{"formula": "BaSrRuO4", "sg": "I4mm", "xc": "GGA-PBEsol", "electronic density of states near the Fermi level (within about 0.4 eV) [states/eV per atom]": 0.480}
{"formula": "TaWSe4", "sg": "P-6m2, #187", "case": "Bi-for-Se substitution (next to 3 Ta), 25% Bi substitution", "xc": "PBE+D3(BJ)", "lattice parameter a [angstrom]": 3.298, "cell parameter along the c axis [angstrom]": 13.85, "mean dopant–neighbour distance over the 3 closest atoms [angstrom]": 3.081, "change in average atomic volume [%]": 6.151}